Calculated properties

MgAuCu₂ intermetallic (space group P4/mmm), neutral Mg_Au, supercell size: 32 atoms by AM05 -> electronic density of states near the Fermi level (within about 0.4 eV) 0.302 states/eV per atom
Y₄Ag₂ZnAl intermetallic (space group R3̄m), (101̄0)-oriented surface, t_film = 4.4 Å by HISS -> work function φ 3.21 eV
CuGeO₃ (space group P2₁/c), (010)-oriented surface, t_film = 10.1 Å by r²SCAN+D3(BJ) -> electron affinity χ 5.93 eV
TiNi₂Cu intermetallic (space group P4/mmm) by MACE-MPA-0 (machine-learned potential) -> volume 12.5 Å^3/atom
BaSrRhGe (space group R3m), (11-20) surface, 8.6 Å film by mBEEF -> work function φ 2.74 eV
ZrNiCuAl intermetallic (space group F4̄3m), (110)-oriented surface, t_film = 4.3 Å by HSE (remark: doubtful: it includes the strain energy of another functional's geometry) -> specific surface energy 1.80 J m⁻²
zirconium germanide (Zr₅Ge₃) (space group Fmmm), Si_Ge (9-fold site), 1 out of 12 by GAM (remark: doubtful: it includes the strain energy of another functional's geometry) -> ΔE_sub -0.77 eV
LaAgOSe (space group P4/nmm), (100) surface, 8.2 Å film by HISS (remark: doubtful: it includes the strain energy of another functional's geometry) -> specific surface energy 0.86 J m⁻²